DFT results

Crystal  Space group  System  Theory  Remark  Defect formation energy [eV]
Mo4S5Se3  P3m1  neutral Se-on-S antisite (site 4 of 5), 36-atom cell, from the pure elements  SevenNet-0 (machine-learned potential)  doubtful: it includes the strain energy of another functional's geometry  0.38
MgGaAlO4  No. 74  V_O (q = 0) (next to 1 Al, 2 Ga and 1 Mg), 28-atom cell, μ_i = μ_i(pure element)  SevenNet-l3i5 (machine-learned potential)  -  6.05